{"compound": "tBuNH2 adsorbed on bare monoclinic ZrO2(-111)", "system": "0.75 intact molecules per nm²", "method": "r2SCAN+rVV10", "shortest bond length between an N atom of the adsorbate and an Zr atom of the surface [angstrom]": 2.40, "shortest N-H···O hydrogen bond length, from adsorbate H to acceptor O [angstrom]": 2.06, "largest C-N bond length change upon adsorption [angstrom]": 0.021, "largest N-H bond length change upon adsorption [angstrom]": 0.015}